{"compound": "rhombohedral zinc selenide", "space_group": "R3m, #160", "system": "at a temperature of 300 K", "method": "r²SCAN", "median free path (heat carriers) [nm]": 120, "median speed (heat carriers) [km/s]": 2.2, "median lifetime (heat carriers) [ps]": 50}
{"compound": "rhombohedral YKS2", "space_group": "R-3m, #166", "system": "at a temperature of 600 K", "method": "r²SCAN+rVV10", "lattice thermal conductivity within one 100 nm grain (a) [W/(m K)]": 2.8, "lattice thermal conductivity within one 100 nm grain (b) [W/(m K)]": 2.8, "lattice thermal conductivity within one 100 nm grain (c) [W/(m K)]": 1.2}
{"compound": "monoclinic W2CuTmO8", "space_group": "P2/c, #13", "system": "at a temperature of 300 K", "method": "r²SCAN", "frequency below which heat is carried (50%) [cm-1]": 52, "frequency below which heat is carried (90%) [cm-1]": 337}
{"compound": "KNd2NbO6", "space_group": "C2/m", "system": "at 600 K", "method": "r²SCAN", "frequency below which heat is carried in 100 nm grains (50%) [cm-1]": 60, "frequency below which heat is carried in 100 nm grains (90%) [cm-1]": 320}